Calculated properties

- Cd3BeTe4 [R3m]: r2SCAN atomic volume 32.1 Å³/atom